Nb5Mn (#65) | RPA@r2SCAN | E_f: -0.01 eV atom⁻¹
ZrTaSTe3 (P3m1), +3% biaxial strain in the (0001) plane | r2SCAN+rVV10 | DOS within ~0.2 eV of EF: 0.644 states/eV per atom
LaGa2 (P6/mmm), -1.2% biaxial strain in the (11-20) plane | DFT (PBEsol) | DOS within ~0.2 eV of EF: 0.584 states/eV per atom | ⟨vF⟩: 4.397 10⁵ m/s | elastic strain energy: 3.386 meV atom⁻¹ | average in-plane stress (σxx + σyy)/2 (tensile > 0): -1.934 GPa
ScGaV2O8 (#2) | r2SCAN meta-GGA | electron effective mass m*: 2.65 m0
BaGeAs2O8 (#12), under biaxial strain of +1.6% in the (001) plane | DFT (PBEsol) | calculated minimum direct band gap: 2.853 eV
NiReS4 (#65) | PET-OMat-S (machine-learned potential) | E_f: -0.12 eV atom⁻¹
C20H10N4O2 (#2), at 2 GPa | SG4 | directionally averaged hole effective mass (harmonic mean): 2.632 m0
Zr2TaCu3 (#123) | PET-OMat-S (machine-learned potential) | GH: 28.25 GPa | Hill-averaged Young's modulus: 79.17 GPa | single-crystal elastic constant C11: 147.5 GPa | single-crystal elastic constant C12: 130.9 GPa | single-crystal elastic constant C13: 122.1 GPa | single-crystal elastic constant C33: 158.1 GPa
Ti3VMoN5 (R3m) | TM | DOS within ~0.2 eV of EF: 0.503 states/eV per atom
Mg3Nb2Se8 (C2/m) | r2SCAN-L (remark: doubtful) | electron effective mass m*: 1.79 m0
BaIn2O4 (#166), +1.8% [1-100]/[11-20] shear strain | r2SCAN+D3(BJ) | electron effective mass m*: 0.41 m0
MnPt7 (#65), under biaxial strain of -0.75% in the (001) plane | r2SCAN meta-GGA | net magnetic moment μ: 0.64 μB/atom